DFT results

RuCuGa2 (P4/mmm), (110) surface plane, 4.4 Å thick film by r2SCAN => density of states within about 0.2 eV of the Fermi level 0.573 states/eV per atom
Ag4Cu3 (I4mm) by LDA => density of states within about 0.2 eV of the Fermi level 0.276 states/eV per atom
CaZrP (P4/nmm), (100) surface plane, 10.2 Å thick film by PBEsol => density of states within about 0.2 eV of the Fermi level 0.650 states/eV per atom
NpAsTe (P4/nmm), (100) surface, 4.1 Å film by LDA+SOC => density of states within about 0.2 eV of the Fermi level 2.475 states/eV per atom, largest spin moment on one atom 3.228 μB, largest orbital moment on one atom, in size 3.875 μB
Nb4N5 (I4/m), (100) surface plane, 13.7 Å thick film by TM => density of states within about 0.2 eV of the Fermi level 0.333 states/eV per atom
LuLaO2 (R-3m), (11-20) surface plane, 10.1 Å thick film by r2SCAN => density of states within about 0.2 eV of the Fermi level 0.416 states/eV per atom
Nb5Pd4As4 (I4/m), (110) surface plane, 14.8 Å thick film by r2SCAN => density of states within about 0.2 eV of the Fermi level 0.448 states/eV per atom
Sr3Al2Ge2 (Immm) by r2SCAN => density of states within about 0.2 eV of the Fermi level 0.254 states/eV per atom
Sc8InS4 (I4/m), (101) surface plane, 10.3 Å thick film by PBEsol => density of states within about 0.2 eV of the Fermi level 0.904 states/eV per atom
Cu5In (P-62m), (10-10) surface plane, 11.9 Å thick film by r2SCAN (remark: doubtful) => density of states within about 0.2 eV of the Fermi level 0.409 states/eV per atom
VW8 (I4/mmm), (110) surface, 19.9 Å film by r2SCAN+rVV10 (remark: doubtful) => density of states within about 0.2 eV of the Fermi level 0.534 states/eV per atom
hcp gold by HSE06 => density of states within about 0.2 eV of the Fermi level 0.246 states/eV per atom, mean Fermi velocity 15.83 10⁵ m/s